{"formula": "vacuum-separated HfO2 (101) slab containing 6 cation planes and constructed from the tetragonal structure (space group P42/nmc)", "case": "indexed on a 3.6 × 3.6 × 5.2 Å cell, with 2 H2O taken up on each face, doped with 1 Si for Hf per 45 Å² cell, dopants in the outermost cation layer at the face with the lower vacuum level before doping", "xc": "r²SCAN+rVV10", "remark": "not checked against measurements; includes the doped film's leaving its phase", "mean effective coordination number of Si": 4.0, "mean bond length of Si [Å]": 1.670, "mean Bader charge of Si [e]": 3.21, "mean change in the bond vectors far from the dopants [Å]": 0.22}